DFT results

Q: What does PBE+D4 give for Al4 Ga1 P5(11-20) (space group R3m) (7.8 Å film)?
A: The computed band gap is 1.44 eV.

Task: estimate the DFT (PBEsol) result for In1 Pt1 Sn1 (space group Pmmn).
Answer: computed band gap 0.00 eV

Task: estimate the PBE0@PBE result for cubic aluminium nitride(1 1 0) (space group F-43m) (4.7 Å film).
Answer: computed band gap 3.53 eV
When bulk AlN (zincblende, F-43m) is measured, the band gap is 5.34 eV.

Q: What does PBE0@PBE give for hafnium orthosilicate(1 1 0) (space group F-43m) (5.8 Å film)?
A: The computed band gap is 3.48 eV.
In experiments on bulk HfSiO4 (amorphous), the band gap is 6.0 eV.

Task: estimate the rVV10 result for Mo1 Te4 W1 (space group Cm).
Answer: computed band gap 0.79 eV

Q: What does DFT (PBE) give for cubic perovskite CsCdF3 (space group Pm-3m)?
A: The computed band gap is 3.23 eV.

Task: estimate the DFT-LDA result for 6H-zinc(II) sulfide(10-10) (space group P6₃mc) (11.1 Å film).
Answer: computed band gap 0.67 eV
Measurements on bulk ZnS (6H, P63mc) find a band gap of 3.84 eV.

Task: estimate the HSE06 hybrid DFT result for BeZnO2 (space group P3m1).
Answer: computed band gap 3.89 eV